First-principles data

formula	system	functional	remark	ΔE_vac relative to the adsorbate-free surface [eV]
α-cristobalite SiO2(101) surface with 4.9 single silanol groups per nm²	reacted MeCHO (turned into C2H5O2 (with OH from the slab, on Si)), adsorbed at an areal density of 0.61/nm²	r²SCAN on r²SCAN+rVV10 geometries	other products may be lower	-0.16
hydroxylated monoclinic HfO2(-111), with 2.3 terminal OH and 2.3 bridging OH per nm²	intact adsorbed 1,3-dimethylimidazol-2-ylidene, coverage 0.76 per nm²	r²SCAN on r²SCAN+rVV10 geometries	-	-1.13
hydroxylated α-Al2O3(1-102) surface with 4.1 terminal and 4.1 bridging OH groups per nm²	adsorbed product of the step O-H* + HfCl4 → O-HfCl3* + HCl, adsorbed at an areal density of 0.82/nm²	r²SCAN on r²SCAN+rVV10 geometries	the product may have lower forms	0.60
(OH + H)/Si(100)-(2×1) (one pair per dimer, all OH on one side of the row)	adsorbed product of the step O-H* + SiMe3(NMe2) → O-SiMe3* + HNMe2, adsorbed at an areal density of 0.85/nm²	r²SCAN on r²SCAN+rVV10 geometries	the product may have lower forms	-0.13
NH2- and NH-covered beta-phase Si3N4(0001) (6.0 and 6.0 per nm², respectively)	adsorbed product of the step N-Hf(NH2)(NMe2)2* + NH3 → N-Hf(NH2)2(NMe2)* + HNMe2 (earlier: Hf(NMe2)4 binds at N-H and loses NMe2 as HNMe2, then NH3 replaces the grafted group's NMe2 with NH2, releasing HNMe2), adsorbed at an areal density of 0.67/nm²	r²SCAN on r²SCAN+rVV10 geometries	the product may have lower forms	0.62
clean amorphous InGaZnO4 surface	reacted HBr (split into Br (on Zn) and H (on O)), adsorbed at an areal density of 0.86/nm²	r²SCAN on r²SCAN+rVV10 geometries	one small patch, and a learned potential made the glass; other products may be lower	-0.12
AlN (10-10) face with all top aluminum sites singly occupied by OH and all top nitrogen sites singly occupied by hydrogen	intact adsorbed HfCl4, adsorbed at an areal density of 1.08/nm²	r²SCAN on r²SCAN+rVV10 geometries	the surface is metastable, as it has a lower form	1.58